First-principles data

Ba7Zn2In2O7 (space group I4/mmm) was studied in a learned potential, harmonic, on a structure that the potential relaxed and DFT didn't, where its frequency of the softest zone-centre optic mode with a machine-learning interatomic potential (negative when imaginary) equals 8 1/cm, its highest Γ-point phonon frequency without LO-TO splitting (machine-learning potential) equals 395 1/cm, its lowest phonon frequency at cell-doubling wavevectors from a machine-learning potential (negative if imaginary) equals -51 1/cm, its most negative phonon frequency (MLIP, 0 if no imaginary modes) equals -51 1/cm and its maximum phonon frequency (machine-learning potential) equals 406 1/cm.

Within r2SCAN meta-GGA, TlBaLaSc2Se2S4 (space group Cmmm, No. 65) is found to have a volumetric mass density of 4.70 g/cm³, an energy relative to competing phases of 62 meV atom⁻¹ and an E_coh per atom of 5.02 eV/atom.

Within r²SCAN+rVV10, Ba5Pd4Cu4 intermetallic (space group R-3m, No. 166) is found to have a magnetic moment of 0.0 μB/atom.

Within r2SCAN meta-GGA, Nd2LuGa5O12 (neodymium lutetium gallium oxide) (space group I4122, No. 98) is found to have a volumetric mass density of 6.95 g/cm³ and an energy relative to competing phases of 4 meV atom⁻¹.

orthorhombic GeSe (wavelength: 670, thickness: 2500, diameter: 30, bias: 5, gap: HSE06, bands: semilocal) was studied in HSE06, with r²SCAN's spin-orbit correction, where its calculated band gap energy Eg of the photodiode material equals 1.33 eV.

Li3MgPd2H12 (space group P-4m2) (spin-orbit: if heavy) was studied in isotropic Eliashberg theory in r²SCAN, where its isotropic Migdal–Eliashberg critical temperature equals 23.9 K.

Within G₀W₀@r²SCAN, Ca2In4As3P (space group P3m1, No. 156) (start: r²SCAN, carriers: holes) is found to have a mh* (G0W0, lightest direction) of 0.08 m₀, a mh* (G0W0, heaviest direction) of 0.78 m₀, an assured G0W0 hole DOS effective mass of 0.36 m₀, a hole Fermi-surface complexity factor from one-shot GW of 2.5 and an assured G₀W₀ valence-band complexity factor of 2.5.

NbSI2 (space group P1, No. 1) was studied in HSE06 hybrid DFT, where its calculated minimum direct energy gap equals 1.38 eV.